Calculated properties

According to transition-state theory on ωB97M-V//PBE0-D3(BJ), the gas-phase reaction Ga(vinyl)3 → GaH(vinyl)2 + C2H2 (remark: not checked against measurements) has a decadic logarithm of k∞ in s⁻¹ at a temperature of 200 °C of -11.0, a decadic logarithm of k∞ in s⁻¹ at a temperature of 300 °C of -6.6 and a decadic logarithm of k∞ in s⁻¹ at a temperature of 400 °C of -3.4.
At the GGA-PBEsol level, ZrO2:Si,Ce (6.25 and 6.25 cat%, respectively) in the monoclinic P21/c phase (cell and ions relaxed to zero stress, single Zr28Si2Ce2O64 SQS cell) (remark: not checked against measurements; the monoclinic phase is strongly distorted) shows a mean optical dielectric constant of 5.29.
According to ωB97M-V without VV10//ωB97X-D3(BJ), gaseous AsO2F (name: fluorodioxoarsenic) (remark: not checked against measurements) has an isotropic static electronic polarizability of 5.04 Å3.
At the r2SCAN meta-GGA level, wurtzite-type AlN with zinc substituted on 25% and zirconium on 25% of the cation sites (zero stress, one Al24Zn12Zr12N48 SQS supercell, coherent switching path through the planar layered-hexagonal structure) (remark: the same calculation in r2SCAN+rVV10 missed its lab check; real films switch at far lower fields) shows an intrinsic coercive field from max. dE/dP along the path, forward switching of 15.9 MV/cm and an Ec,int from the path's maximum slope, backward direction of 16.9 MV/cm.
At the optB88-vdW on rev-vdW-DF2 geometries level, an ordered monolayer of the alkyne C10H18 (R-C≡CH → RCC* + ½ H2, R = octyl) on pristine TiN(100) (remark: not checked against measurements; a small difference, which magnifies errors) shows a grafting energy per additional molecule between grafting densities of 3.20 and 3.74 nm⁻² (negative = favourable) of -1.5 eV and a grafting energy per additional molecule between grafting densities of 3.74 and 4.48 nm⁻² (negative = favourable) of -1.4 eV.
At the r2SCAN+rVV10 level, a Ru atom (in O3Ru; bonded to 3 O, and to 3 Si and 2 Ni of the surface) of reacted RuO4 (split into O3Ru (on Ni and Si) and O (on Si)) on clean (010) face of orthorhombic NiSi (Pnma, shortest axis b) (coverage 0.89 × 10¹⁴ cm⁻²) (remark: the thin slab distorts; the surface is metastable, as it has a lower form; other products may be lower) shows a shortest Ru–O bond of 1.94 Å, a longest Ru-O bond distance of 2.09 Å, a shortest adsorbate–surface Ru–Si distance of 2.37 Å, a max. Ru-Si bond length (adsorbate-substrate) of 2.73 Å, a shortest adsorbate–surface Ru–Ni distance of 2.71 Å and a max. Ru-Ni bond length (adsorbate-substrate) of 2.79 Å.
At the optB88-vdW//r2SCAN+rVV10 level, the reaction MoO2Cl2 → MoO2Cl* + Cl* at a full inhibitor layer of acetic acid (bound by AcOH + OH* → C2H3O2* + H2O; 5.7 per nm²) on model of the native oxide film on cobalt, wurtzite CoO(0001) with bridging OH at a surface density of 5.7 nm⁻² (slab cell with a surface area of 1.40 nm²) (remark: not checked against measurements; other bonds change too; this method nearly closes the oxide's gap) shows a ΔE_rxn (separated reactants → adsorbed products) of 0.43 eV.
According to transition-state theory on HSE06-D3(BJ)//r2SCAN+rVV10, the reaction OH* + BuPO3H2 → O2P(OH)Bu* + H2O (BuPO3H2 = butylphosphonic acid) on methylated a-SiO2 slab modeling SiOCH, bearing 2.8 Si-CH3 groups and 1.4 OH groups per nm² (1.45 nm² supercell, gas pressure 10 Pa) (remark: not checked against measurements; one patch of a glass that a learned potential made; the slab may have a lower form) has an Arrhenius activation energy for desorption of the gaseous product at 250 °C of 0.37 eV and a log10 of the first-order rate constant for desorption of the gaseous product in s⁻¹ at 250 °C of 11.7.
According to r2SCAN meta-GGA, an In atom (with a share of the trapped electrons; neighbours O at 2.15, 2.20, 2.20 and 2.24 Å; nearest metal Zn at 2.83 Å; 1.75 Å from the defect) at an O vacancy (charge 0; the missing O was bonded to 1 In and 2 Zn; nearest metals Zn at 1.4 Å, In at 1.7 Å, Zn at 1.8 Å, In at 3.2 Å and Zn at 3.5 Å) in amorphous InGaZnO4 (cooled at 270 K/ps) (remark: not checked against measurements; a learned potential made the glass; the structure isn't a minimum in HSE06; with the core hole its sign may differ) has an In 1s binding energy shift in the initial-state approximation, relative to the In mean in the pristine film of 0.58 eV and a ΔEB(In 1s, initial state) with respect to the same site in the defect-free cell of 0.59 eV.
According to HSE06 on r2SCAN geometries, an O atom (bonded to 3 In and 1 Zn; 2.85 Å from the defect) at interstitial H (charge +1; as a hydroxyl; nearest metals Zn at 2.3 Å, Zn at 2.4 Å, In at 2.7 Å, In at 2.8 Å and Ga at 2.9 Å) in amorphous InGaZnO_x (In/Ga/Zn molar ratio 4/2/3) (remark: such values missed their lab check; a learned potential made the glass; the structure isn't a minimum in HSE06; includes a lasting rearrangement of the glass) has a ¹⁷O quadrupole coupling constant (C_Q) of -3.50 MHz.
According to PBE0-D3(BJ)//ωB97X-D3(BJ), the RuF(CO)3⁻ + CO⁺ ion-pair channel of gas-phase RuF(CO)4 under electron impact (remark: not checked against measurements) has a 0 K thermochemical threshold energy of 12.39 eV.
According to HISS + transition-state theory with a kT/h prefactor, a threefold-coordinated Ge atom with one dangling bond and three Ge neighbours, near the interface between Al2O3 and Ge(001) (0.7 Å into the Ge from interface 1, the upper (001) face of Ge against Al2O3, total charge +1, reaction: among the atoms of Ge-H + H in a bond of the channel, a step that breaks Ge-Ge, Ge-H, Ge-O and Ge-H and forms Ge-Ge, Ge-O and O-H) (remark: one path at one site in one model; a more direct path may be much lower; an end point may not be fully relaxed; more than one step, with one saddle converged; the path dips below its end; not checked against measurements) has a log10 of the backward rate constant in s⁻¹, including ZPE correction, at 125 °C of -10.5 and a log10 of the backward rate constant in s⁻¹, including ZPE correction, at 400 °C of -0.7.